r2SCAN + T-matrix predicts that P on C's site in 3C-SiC (F-43m) (charge +1) (remark: not checked against measurements; the defect's scattering is probably a little low; a weak resonance can come from the cell's size) has a frequency of resonant phonon scattering of 7.4 THz. HSE06 (partly with r2SCAN force constants) + T-matrix predicts that the point defect Cl_C in diamond (carbon) (charge state +2, 1 unpaired electron) (remark: not checked against measurements; leaves out scattering by the defect's spin or reorientation; from a small supercell, whose images affect the defect strongly; the force constants are rough) has a frequency of resonant phonon scattering of 7.6 THz. HSE06 (partly with r2SCAN force constants) + T-matrix predicts that Sb on Al's site in wurtzite AlN (P63mc) (neutral) (remark: not checked against measurements) has a frequency of resonant phonon scattering of 2.6 THz. r2SCAN + T-matrix gives the point defect Ta_Si in beta-trisilicon tetranitride (in the q = +1 charge state) (remark: not checked against measurements; the defect's scattering is probably a little low; a weak resonance can come from the cell's size; this method makes the pure crystal's conductivity far too high) a frequency of resonant phonon scattering of 2.8 THz. r2SCAN + T-matrix predicts that the point defect Gd_Ga in gallium monoarsenide (GaAs) (neutral charge state) (remark: not checked against measurements) has a frequency of resonant phonon scattering of 1.3 THz. HSE06 (partly with r2SCAN force constants) + T-matrix predicts that the point defect F_i in sapphire (aluminium oxide) (in the q = -1 charge state) (remark: not checked against measurements; the defect's scattering is probably a little low; a weak resonance can come from the cell's size) has a frequency of resonant phonon scattering of 5.3 THz.